bare Mo(110) as against amorphous SiO2 with 4.1 × 10¹⁴ OH/cm², initial uptake of MoCl5 after the inhibitor trimethoxy(phenyl)silane (100 Pa; a full layer wherever it stays), precursor pressure of 10 Pa by transition-state theory on rev-vdW-DF2//r2SCAN+rVV10 (no better than guessing on published processes) (remark: this method missed its lab check on sticking probabilities; first steps on ideal surfaces, not a film's selectivity; one patch of a glass that a learned potential made; the slab has a lower form; this approach missed its lab check on selectivity; uptake on Mo(110) may be too high; uptake on SiO2 may be too low) => log10 of the uptake rate on Mo(110) over that on SiO2 (250 °C) 2.0, log10 of the uptake rate on Mo(110) over that on SiO2 (400 °C) 2.5, log10 of the uptake rate on Mo(110) over that on SiO2 (550 °C) 2.8